Calculated properties

Q: What does rev-vdW-DF2 give for the band of the O-H stretch of weakly hydrogen-bonded OH bonded to Si (one mode per cell) at the reacting site before the step O-SiMe3* + ZnEt2 → O-ZnEt* + SiMe3Et (earlier: SiMe3(NMe2) binds at O-H and loses NMe2 as HNMe2) on (101) surface of α-cristobalite SiO₂ with 4.9 Q³ silanols/nm² (cell area 1.6 nm²) (remark: such values missed their lab check in r2SCAN+rVV10)?
A: The ω_harm is 3618 cm⁻¹.